Computed values

Calculations on monoclinic NaNi2TeO6 (C2) with r²SCAN+rVV10 yield a volume per atom of 12.6 Å^3/atom.